DFT results

- CrPt2Al4 in R-3m: MACE-MPA-0 (machine-learned potential) elastic constant C44 73.31 GPa, Poisson's ratio (Voigt–Reuss–Hill average) 0.277, longitudinal acoustic velocity (polycrystalline average) 5.533 km/s, S-wave velocity of the polycrystalline material 3.073 km/s, Debye temperature derived from elastic moduli 409.1 K
- V7InN2 in P4/mmm: MACE-MPA-0 (machine-learned potential) elastic constant C44 44.98 GPa, Poisson's ratio (Voigt–Reuss–Hill average) 0.381, longitudinal acoustic velocity (polycrystalline average) 6.413 km/s, S-wave velocity of the polycrystalline material 2.813 km/s, Debye temperature derived from elastic moduli 405.0 K
- WMo6 in I4/mmm: EAM (force field) elastic constant C44 118.2 GPa, Poisson's ratio (Voigt–Reuss–Hill average) 0.300, longitudinal acoustic velocity (polycrystalline average) 6.235 km/s, S-wave velocity of the polycrystalline material 3.333 km/s, Debye temperature derived from elastic moduli 442.6 K
- NbMn8Ru3 in P3m1: SevenNet-0 (machine-learned potential) elastic constant C44 33.19 GPa, Poisson's ratio (Voigt–Reuss–Hill average) 0.401, longitudinal acoustic velocity (polycrystalline average) 5.567 km/s, S-wave velocity of the polycrystalline material 2.265 km/s, Debye temperature derived from elastic moduli 331.5 K
- Ba2NiZn3Si2 in P3m1: MACE-MPA-0 (machine-learned potential) elastic constant C44 21.13 GPa, Poisson's ratio (Voigt–Reuss–Hill average) 0.280, longitudinal acoustic velocity (polycrystalline average) 4.003 km/s, S-wave velocity of the polycrystalline material 2.212 km/s, Debye temperature derived from elastic moduli 257.1 K
- MnRh5Ni2 in I4/mmm: PET-OMat-S (machine-learned potential) elastic constant C44 146.5 GPa, Poisson's ratio (Voigt–Reuss–Hill average) 0.173, longitudinal acoustic velocity (polycrystalline average) 4.897 km/s, S-wave velocity of the polycrystalline material 3.079 km/s, Debye temperature derived from elastic moduli 428.0 K
- Ir3RuS8 in R-3: SevenNet-0 (machine-learned potential) elastic constant C44 18.71 GPa, Poisson's ratio (Voigt–Reuss–Hill average) 0.428, longitudinal acoustic velocity (polycrystalline average) 4.475 km/s, S-wave velocity of the polycrystalline material 1.584 km/s, Debye temperature derived from elastic moduli 214.6 K
- Pb2AlNbO6 in Fm-3m: vdW-DF2 elastic constant C44 104.4 GPa, Poisson's ratio (Voigt–Reuss–Hill average) 0.282, longitudinal acoustic velocity (polycrystalline average) 5.719 km/s, S-wave velocity of the polycrystalline material 3.152 km/s, Debye temperature derived from elastic moduli 445.1 K